Calculated properties

Calculations on the (11-20) surface of RuCo2Ag [P3m1] (5.3 Å film) with r2SCAN+rVV10 yield a work function of 4.40 eV.

With GGA-PBEsol, we obtain for the (11-20) surface of Hf2ZrNbN4 [R-3m] (6.3 Å film) a work function of 3.25 eV.

With GGA-PBEsol, we obtain for the (100) BaGe2IrRu surface [I-4m2, no. 119] (8.5 Å film) a work function of 3.83 eV.

With HSE12s, we obtain for the (001) surface of ScPdIn2 [Cmcm] (14.5 Å film) a work function of 4.03 eV.